Computed values

formula & space group & functional & remark & enthalpy of mixing ΔH$_{mix}$ from the Cmmm end members Ba$_3$SrO$_4$ and Pb$_3$SrO$_4$ [meV per atom] \\
\hline
Ba$_2$PbSrO$_4$ & Cmmm & DFT (PBEsol) & doubtful: the cell and its end members may not have kept one structure & -7.752 \\